Calculated properties

Formula	Symmetry	System	Functional	Remark	Result
P substituting for Si at the coincidence interface of Si-terminated CoSi2(111) with N-terminated wurtzite AlN(000-1)	-	one solute atom per 1.10 nm², matched at 9:13 surface cells, rotated by 13.9°, AlN strained by 0.7% and 0.7%	r²SCAN	not checked against measurements; an idealized interface, with no sites tried inside the AlN; the conductor would break within itself first	free-surface segregation energy from a substitutional site in bulk CoSi2 (negative if bound) (solute on the CoSi2 fracture surface) -0.91 eV
Ru substituting for Ni at the coincidence interface of NiAl(110) with O-terminated α-quartz SiO2(0001)	-	substituting for Ni 3.3 Å from the interface plane, one solute atom per 1.74 nm², matched at 15:8 surface cells, rotated by 30°, SiO2 strained by 2.9% and 0.8%	r²SCAN	not checked against measurements; an idealized interface, with no sites tried inside the SiO2; the partner has distorted	segregation energy from a substitutional site in bulk NiAl (negative if bound) -0.01 eV
chlorinated monoclinic HfO2(-111) (2.3 terminal Cl nm⁻², 6.9 bridging Cl nm⁻²)	-	one impact of a neutral 50 eV Ar atom, incident along the normal, aimed at a point 0.1 Å from the highest Hf atom, on a line that passes 0.10 Å from Hf at the top and 1.27 Å from O 1.5 Å below the top, slab at 0 K, at the moment of the greatest force on the projectile	r2SCAN molecular dynamics	one trajectory, not a mean	force on the projectile 128.6 eV/Å; distance from the projectile to the nearest Hf atom 1.41 Å; depth of the projectile (below the host's highest atom, negative above it) -1.31 Å; kinetic energy of the projectile 2.07 eV
Ta4N3	I4/mmm	point defect F_i, lowest-energy site, F coordinated by 5 Ta and 3 N	r²SCAN	-	Bader charge of F -0.85 e; Bader volume of F 8.3 Å³
TiN(111)/Hf0.5Zr0.5O2 (orthorhombic)/TiN(111) + 5.6 O/nm²	-	O atom (bonded to 1 Hf at 2.07 Å and 3 Ti at 2.09 to 2.34 Å; 2.9 Å from the defect's centre; 1.3 Å outside the electrode's outer plane that the polarization points towards) at Cl on N's site (0.9 Å into the electrode from the electrode's outer plane that the polarization points towards) in a stack	LAK ΔSCF on r2SCAN geometries	atoms' shifts narrowly missed their lab check; one small model of the interface; the oxide has a head-to-head domain wall	core-level O 1s binding-energy shift (relative to the same atom without the defect) -0.21 eV
isolated AlN(0001) slab of 7 cation planes built from the P6_3mc wurtzite phase	-	2×2 periodicity with 3 × (OH⁻ on the positive-polarization face + H⁺ on the negative-polarization face), In_Al doping of 1 per 33 Å² cell in the outermost cation layer at the negative-polarization face	r2SCAN+rVV10	not checked against measurements	mean change on doping in the bond vectors of cation layer 7 (counted from the polarization's positive face) 0.19 Å
(0001)-oriented β-Si3N4 covered by NH2 and NH species at respective areal densities of 6.0 and 6.0 per nm²	-	etch step (*N)GeF3 + HF(g) → *NH + GeF4(g) (HF breaking the last Ge-N back bond; once the site has reacted with 2 HF; Ge in place of the reacting Si atom; the site also has a dative bond to *NH; the site also has a dative bond to *NH2), cell area 1.50 nm²	HSE06-D3(BJ)//r2SCAN+rVV10	r2SCAN+rVV10 missed its lab check on barriers; a higher saddle may lie on the way; other bonds change too; the reference surface relaxed to a lower form	activation barrier (from the adsorbed state) 1.73 eV; transition-state energy (relative to the separated reactants) 1.09 eV
reaction Ru(CH3NC(CH3)NCH2)(Me-amd)* → Ru(Me-amd)* + CH3NC(CH3)NCH2* on Ru(10-15)	-	Me-amd: N,N'-dimethylacetamidinate	RPBE//rev-vdW-DF2	this method puts whole depositions too far uphill	reaction energy (each species adsorbed separately) -0.66 eV
(100) face of β-ZrF4	-	ligand transfer F* + SiCl3(CH3) → Cl* + SiFCl2(CH3), which hands Cl to a top Zr atom (originally bonded to 6 F), 1.54 nm² supercell	r2SCAN+rVV10	not checked against measurements	adsorption energy before reaction (negative if bound) -0.71 eV; reaction energy (from the separated reactants to the separated products) -0.27 eV; reaction energy (from the separated reactants to the adsorbed products, before desorption) -0.80 eV; desorption energy of the gaseous product 0.54 eV
Ga2O3 in the amorphous state	-	O atom (bonded to 3 Ga; 3.09 Å from the defect) (the lower in shift of 2 such) at interstitial H (charge -1; as a hydroxyl; nearest metals Ga at 2.4 Å, Ga at 2.5 Å, Ga at 2.7 Å, Ga at 2.9 Å and Ga at 3.2 Å)	r²SCAN	not checked against measurements; a learned potential made the glass; metals trap two of the electrons; includes a lasting rearrangement of the glass; without the cell's charged background, about 0.2 eV higher per unit of positive charge; with the core hole its sign may differ	initial-state O 1s binding-energy shift (relative to its element's mean in the defect-free film) -0.63 eV; initial-state O 1s binding-energy shift (relative to the same atom without the defect) -0.24 eV
gaseous CrCp(CO)2(NO)⁻	-	anion of: dicarbonyl(cyclopentadienyl)(nitrosyl)chromium	ωB97M-V//ωB97X-D3(BJ)	spin-contaminated	ground-state spin multiplicity 2
hydroxylated monoclinic ZrO2(-111), with 4.5 bridging OH per nm²	-	reaction O-Zr(NMe2)3* + O → O-Zr(NMe2)2(NMeCH2)* + OH (hydrogen abstraction by a radical; following O-H* + Zr(NMe2)4 → O-Zr(NMe2)3* + HNMe2; the grafted Zr is bonded to two O of the surface), 1.33 nm² cell	HSE06-D3(BJ)//r2SCAN+rVV10	-	computed gap of the thin slab with its surface states (before the step) 4.12 eV; highest occupied level of the slab (before the step, relative to vacuum) -5.58 eV; lowest unoccupied level of the slab (before the step, relative to vacuum) -1.46 eV; computed gap of the thin slab with its surface states (after the step, with any gaseous product gone) 1.92 eV; highest occupied level of the slab (after the step, with any gaseous product gone, relative to vacuum) -3.55 eV; lowest unoccupied level of the slab (after the step, with any gaseous product gone, relative to vacuum) -1.64 eV
AlAs	F-43m	As PKA, primary knock-on atom with 4 bonds to aluminum, 0 K simulation cell of 144 atoms, launched roughly 3° off [-1-1-1] and 3° from head-on toward a bonded neighbor, launch line passing 0.1 Å from the aluminum atom 2.5 Å ahead	r2SCAN molecular dynamics	not checked against measurements	threshold displacement energy (for any lasting damage) 11.4 eV; threshold displacement energy (for a Frenkel pair, not necessarily of the struck atom) 11.4 eV
amorphous In-Zn-O with In:Zn = 1:3	-	Zn atom (bonded to 3 O; 3.89 Å from the defect) at interstitial H (charge +1; as a hydroxyl; nearest metals Zn at 2.3 Å, Zn at 2.5 Å, In at 2.6 Å, In at 2.9 Å and Zn at 2.9 Å)	HSE06 on r2SCAN geometries	such values missed their lab check; a learned potential made the glass; includes a lasting rearrangement of the glass	quadrupole coupling C_Q of ⁶⁷Zn 55.1 MHz
gaseous Mg(thd)	-	name: (2,2,6,6-tetramethyl-3,5-heptanedionato)magnesium	G0W0@ωB97X-D3(BJ)//ωB97X-D3(BJ)	not checked against measurements	binding energy of occupied level 13 (counted from the highest, with levels of like energy grouped) 14.9 eV; binding energy of occupied level 14 (counted from the highest, with levels of like energy grouped) 15.2 eV; binding energy of occupied level 15 (counted from the highest, with levels of like energy grouped) 15.8 eV; binding energy of occupied level 16 (counted from the highest, with levels of like energy grouped) 16.1 eV; binding energy of occupied level 17 (counted from the highest, with levels of like energy grouped) 16.1 eV; binding energy of occupied level 18 (counted from the highest, with levels of like energy grouped) 16.7 eV
reactant complex (RC) for the ligand-exchange reaction MoO2(C2H5)Br + Zn(C2H5)2 → MoO2(C2H5)2 + Zn(C2H5)Br in the gas phase	-	in the singlet electronic state	ωB97M-V//ωB97X-D3(BJ)	not checked against measurements	enthalpy at 298 K relative to the separated reactants -24.5 kJ/mol